Simulation summary

| Compound | Case | Theory | Remark | E$_{TS}$ − E(gas-phase reactant) [eV] | Transition-state energy relative to that on the clean surface, both referenced to the gas phase [eV] |
|---|---|---|---|---|---|
| the reaction Ru(CO)5* → Ru(CO)4* + CO* on Ru(0001) precovered with 10.1 H per nm² | 1.59 nm² cell | RPBE//rev-vdW-DF2 | the search may have missed a lower arrangement of the layer | -1.63 | 0.61 |
| elementary step MoO$_{2}$Cl$_{2}$* → MoOCl$_{2}$* + O* on CH$_{3}$-covered Mo(110) with 3.6 preadsorbed CH$_{3}$ per nm² | 1.12 nm² cell | RPBE//rev-vdW-DF2 | - | -2.61 | 0.19 |